Relaxed structures from a DFT study of the aqueous cleavage of the Si-Si bond of SiH3-SiH3 (a cluster model of silicon) by water; 6 further explicit waters

They can include metastable forms and fragments. Learned potentials proposed many of the starting structures.

The reactants' complex (20 H, 7 O and 2 Si atoms, singlet), relaxed in B3LYP-D4 in a continuum of water:
29
pbc="F F F"
Si 0.916 2.483 -0.072
Si -1.336 3.113 0.129
O 1.78 -2.317 -0.201
O -1.829 -0.643 0.188
O -0.865 -3.185 -0.234
O -0.591 -0.08 2.52
O 1.746 -0.654 -2.426
O 1.971 -0.89 2.093
O -0.92 -0.045 -2.338
H 1.074 1.012 -0.018
H 1.707 3.086 1.034
H 1.466 2.977 -1.362
H -2.138 2.577 -1.002
H -1.445 4.597 0.113
H -1.917 2.617 1.404
H 1.815 -1.731 -0.994
H 1.93 -1.418 1.25
H -2.779 -0.508 0.324
H -1.249 -0.183 -1.418
H -1.096 -3.748 0.52
H -1.306 -2.319 -0.053
H -1.392 -0.367 1.039
H -0.571 0.855 2.773
H 0.863 -2.679 -0.205
H 1.882 -1.164 -3.238
H 0.359 -0.344 2.405
H 2.291 -1.51 2.765
H 0.788 -0.402 -2.439
H -1.155 0.87 -2.556

The products' complex (20 H, 7 O and 2 Si atoms, singlet), relaxed in B3LYP-D4 in a continuum of water:
29
pbc="F F F"
Si -2.193 1.954 -1.58
Si 1.709 1.447 -2.516
O -0.679 -2.486 2.741
O 0.947 -2.369 0.53
O 2.359 -0.126 1.24
O 0.072 1.421 1.349
O -1.185 0.862 -0.862
O -1.387 0.102 3.265
O -0.657 -1.705 -1.539
H -2.638 1.348 -2.856
H -3.377 2.236 -0.728
H -1.496 3.237 -1.851
H 0.549 1.456 -3.439
H 1.512 2.453 -1.446
H 2.935 1.789 -3.281
H 1.433 -3.182 0.322
H -0.107 -2.493 1.933
H -1.444 -3.036 2.513
H 0.389 -2.17 -0.271
H 2.952 0.127 0.516
H 1.932 -0.965 0.939
H 0.926 0.926 1.312
H -0.439 0.986 2.076
H 1.874 0.1 -1.923
H -0.703 1.093 -0.002
H -1.104 0.288 4.173
H -1.146 -0.847 3.109
H -0.861 -0.756 -1.343
H -0.175 -1.69 -2.38

An intermediate (20 H, 7 O and 2 Si atoms, singlet), relaxed in B3LYP-D4 in a continuum of water:
29
pbc="F F F"
Si 0.612 2.323 0.59
Si -1.595 3.034 0.198
O 1.615 -2.513 -0.164
O -1.681 -0.672 0.238
O -0.837 -3.218 0.137
O 0.037 0.736 1.608
O 1.554 -1.106 -2.306
O 1.98 -0.981 1.816
O -0.959 -0.128 -2.336
H 1.246 1.32 -0.316
H 1.316 2.793 1.824
H 1.117 3.543 -0.264
H -1.908 2.903 -1.259
H -1.735 4.488 0.511
H -2.699 2.338 0.924
H 1.612 -1.958 -1.03
H 1.807 -1.869 0.633
H -2.579 -0.438 0.514
H -1.281 -0.277 -1.411
H -1.004 -3.681 0.972
H -1.248 -2.316 0.241
H -1.052 -0.123 0.816
H -0.328 0.969 2.477
H 0.656 -2.854 -0.031
H 1.659 -1.654 -3.099
H 1.24 -0.284 1.774
H 2.813 -0.486 1.771
H 0.637 -0.72 -2.365
H -0.994 0.832 -2.463

An intermediate (20 H, 7 O and 2 Si atoms, singlet), relaxed in B3LYP-D4 in a continuum of water:
29
pbc="F F F"
Si 0.146 1.587 -3.067
Si 2.757 1.631 0.208
O 0.015 -1.731 -1.021
O -2.394 -2.343 0.036
O -0.232 -0.866 3.116
O -2.314 -0.41 1.718
O -1.791 1.629 0.257
O 1.558 -1.683 1.286
O 0.174 0.953 -1.529
H -1.158 1.22 -3.664
H 0.281 3.065 -3.029
H 1.247 1.027 -3.889
H 2.682 2.659 1.328
H 3.333 0.483 1.04
H 4.066 2.084 -0.42
H 0.373 -2.221 -1.776
H -1.546 -2.177 -0.454
H -2.401 -1.192 1.055
H -3.101 -2.246 -0.62
H 0.458 -1.195 2.473
H -0.353 -1.58 3.762
H -2.097 0.425 1.157
H -1.489 -0.607 2.31
H -1.439 2.375 0.766
H -1.078 1.393 -0.388
H 2.172 -0.94 1.135
H 1.043 -1.751 0.447
H 1.036 1.184 -0.959
H 0.051 -0.775 -1.277
